DFT results

- InBPAs (space group P4̄m2): PBE elastic constant C44 44.27 GPa, Poisson's ratio (Hill average) 0.292, Vickers hardness (empirical estimate) 6.060 GPa, longitudinal speed of sound in a polycrystal 5.247 km/s, transverse speed of sound in a polycrystal 2.845 km/s, elastic Debye temperature 351.8 K
- B1 TaC: PBEsol elastic constant C44 181.9 GPa [experiment: C44 153 GPa (B1, single crystal, ultrasonics)]
- FeScO₃ (space group R32): rigid-ion Morse (force field) (remark: not the ground state) elastic constant C44 114.6 GPa
- AgHgO (space group P4/mmm): PBEsol elastic constant C44 -2.56 GPa
- InGa2AlO6 (space group R3): MACE-MPA-0 (machine-learned potential) elastic constant C44 74.01 GPa, Poisson's ratio (Hill average) 0.302, longitudinal speed of sound in a polycrystal 6.984 km/s, transverse speed of sound in a polycrystal 3.718 km/s, elastic Debye temperature 567.5 K
- wurtzite InAs (space group P63mc): PBE elastic constant C44 20.69 GPa, Poisson's ratio (Hill average) 0.285, Vickers hardness (empirical estimate) 3.753 GPa, longitudinal speed of sound in a polycrystal 3.927 km/s, transverse speed of sound in a polycrystal 2.154 km/s, elastic Debye temperature 231.6 K [experiment: InAs (F-43m): Poisson's ratio 0.3, longitudinal speed of sound 4.35 km/s, transverse speed of sound 2.35 km/s; InAs (sphalerite, F-43m): Debye temperature 249 K; InAs (zincblende, F-43m): Knoop hardness 374 kgf/mm² (25 g load)]
- HfSiC2 (space group P3m1): PET-MAD-S 1.6 (machine-learned potential) elastic constant C44 40.67 GPa, Poisson's ratio (Hill average) 0.307, longitudinal speed of sound in a polycrystal 6.059 km/s, transverse speed of sound in a polycrystal 3.196 km/s, elastic Debye temperature 451.3 K
- Na₃AsSe₄ (space group P4̄2₁c): PET-OMat-S (machine-learned potential) elastic constant C44 8.70 GPa
- ZrSe₂ (space group P3̄m1): PBE+D3(BJ) elastic constant C44 15.26 GPa, Poisson's ratio (Hill average) 0.200
- 2H-SiC (space group P6₃mc): PET-OMat-S (machine-learned potential) elastic constant C44 152.7 GPa
- ordered InSb₀.₅As₀.₅ (space group P4̄m2): PBEsol elastic constant C44 29.32 GPa, Poisson's ratio (Hill average) 0.300, Vickers hardness (empirical estimate) 3.375 GPa, longitudinal speed of sound in a polycrystal 3.724 km/s, transverse speed of sound in a polycrystal 1.989 km/s, elastic Debye temperature 209.8 K
- RuCoVSi₆ (space group I4mm): MACE-MPA-0 (machine-learned potential) elastic constant C44 102.9 GPa
- AgCu₂Al (space group P3m1): PET-MAD-S 1.6 (machine-learned potential) elastic constant C44 28.91 GPa
- Sn3Ge6Si (space group R3m): MACE-MPA-0 (machine-learned potential) elastic constant C44 22.44 GPa
- PbFeO₂ (space group P4/mmm): SevenNet-l3i5 (machine-learned potential) (remark: doubtful: it relaxed to a cell whose proportions differ from the given one's by over 8%) elastic constant C44 22.13 GPa, Poisson's ratio (Hill average) 0.377, longitudinal speed of sound in a polycrystal 4.460 km/s, transverse speed of sound in a polycrystal 1.983 km/s, elastic Debye temperature 270.5 K
- ordered Sc₅Ge₁.₅Si₁.₅ (space group P6̄2m): MACE-MPA-0 (machine-learned potential) elastic constant C44 60.65 GPa, Poisson's ratio (Hill average) 0.175, longitudinal speed of sound in a polycrystal 6.497 km/s, transverse speed of sound in a polycrystal 4.078 km/s, elastic Debye temperature 492.2 K
- Pd2BiSn (space group P-6m2): PET-OMAD-S (machine-learned potential) elastic constant C44 47.25 GPa, Poisson's ratio (Hill average) 0.388, longitudinal speed of sound in a polycrystal 3.575 km/s, transverse speed of sound in a polycrystal 1.528 km/s, elastic Debye temperature 186.7 K
- AgCu (space group P4/mmm): EAM (force field) elastic constant C44 57.51 GPa, Poisson's ratio (Hill average) 0.349, longitudinal speed of sound in a polycrystal 4.527 km/s, transverse speed of sound in a polycrystal 2.178 km/s, elastic Debye temperature 298.0 K
- Al₆N₅P (space group P3m1): PET-OMAD-S (machine-learned potential) elastic constant C44 82.65 GPa
- GeSSe (space group P3m1): LDA elastic constant C44 13.15 GPa
- RbPb₂PBr₂ (space group P6̄m2): PET-MAD-S 1.6 (machine-learned potential) elastic constant C44 20.49 GPa, Poisson's ratio (Hill average) 0.294, longitudinal speed of sound in a polycrystal 2.883 km/s, transverse speed of sound in a polycrystal 1.558 km/s, elastic Debye temperature 162.5 K
- Ti₂CrN₃ (space group P3̄m1): PET-OMat-S (machine-learned potential) elastic constant C44 147.1 GPa, Poisson's ratio (Hill average) 0.266, longitudinal speed of sound in a polycrystal 8.565 km/s, transverse speed of sound in a polycrystal 4.839 km/s, elastic Debye temperature 761.4 K
- In₄GaAl₂Sb₇ (space group R3m): MACE-MPA-0 (machine-learned potential) elastic constant C44 17.01 GPa
- half-Heusler VFeSb: PBEsol elastic constant C44 47.64 GPa, Poisson's ratio (Hill average) 0.340, longitudinal speed of sound in a polycrystal 5.710 km/s, transverse speed of sound in a polycrystal 2.813 km/s, elastic Debye temperature 376.2 K
- HfZr5N6 (space group P-6m2): PET-OMat-S (machine-learned potential) elastic constant C44 111.6 GPa
- ZrMoN₂ (space group P3̄m1): PET-OMat-S (machine-learned potential) elastic constant C44 183.1 GPa, Poisson's ratio (Hill average) 0.261, longitudinal speed of sound in a polycrystal 7.552 km/s, transverse speed of sound in a polycrystal 4.294 km/s, elastic Debye temperature 635.3 K
- In₈N₅P₃ (space group P3m1): PET-OMat-S (machine-learned potential) elastic constant C44 32.18 GPa, Poisson's ratio (Hill average) 0.312, Vickers hardness (empirical estimate) 5.452 GPa, longitudinal speed of sound in a polycrystal 4.803 km/s, transverse speed of sound in a polycrystal 2.509 km/s, elastic Debye temperature 310.1 K
- Al: PBE elastic constant C44 35.95 GPa, Poisson's ratio (Hill average) 0.319, longitudinal speed of sound in a polycrystal 6.686 km/s, transverse speed of sound in a polycrystal 3.445 km/s, elastic Debye temperature 451.4 K [experiment: C44 28 GPa (single crystal, 300 K), Poisson's ratio 0.345 (isotropic), longitudinal speed of sound 6.26 km/s (293 K, isotropic solid), transverse speed of sound 3.04 km/s (approximate), Debye temperature 394 K (fcc)]
- CuCdZn2O4 (space group P3m1): PET-OMat-S (machine-learned potential) elastic constant C44 23.59 GPa, Poisson's ratio (Hill average) 0.388, longitudinal speed of sound in a polycrystal 5.113 km/s, transverse speed of sound in a polycrystal 2.186 km/s, elastic Debye temperature 310.5 K
- ordered Ta₀.₂₅Nb₀.₇₅Co₂ (space group R3m): SevenNet-l3i5 (machine-learned potential) elastic constant C44 66.37 GPa
- ZnSnO3 (space group R32), started as R32: SevenNet-l3i5 (machine-learned potential) elastic constant C44 45.06 GPa, Poisson's ratio (Hill average) 0.355, longitudinal speed of sound in a polycrystal 5.776 km/s, transverse speed of sound in a polycrystal 2.741 km/s, elastic Debye temperature 401.9 K
- NbBi (space group I4₁md): PET-MAD-S 1.6 (machine-learned potential) elastic constant C44 57.41 GPa, Poisson's ratio (Hill average) 0.277